- tetragonal Fe1 La1 O2 S1 (P4/mmm): GGA-PBE volume per atom 14.4 Å^3/atom
- tetragonal As2 Ba1 Ni1 Pd1 (I-4m2), +0.5% (110) biaxial strain: MACE-MPA-0 (machine-learned potential) volume per atom 21.7 Å^3/atom